Computed values

Task: estimate the hybrid DFT (HSE06) result for the La–S complex (La_Hf–S_O) in baddeleyite-type hafnium(IV) oxide (charge 0, spin 1/2, on the O site with 3 Hf at a mean 2.08 Å, about C1 symmetry, nucleus: Hf with 6 O at 2.05 to 2.20 Å and 1 S at 2.49 Å, 2.49 Å from the atom with the most spin) (remark: this charge is never the stable one; the isotropic part lacks core polarization).
Answer: isotropic ¹⁷⁷Hf hyperfine coupling a -11.8 MHz and axial ¹⁷⁷Hf hyperfine coupling b (A∥ = a + 2b) -0.63 MHz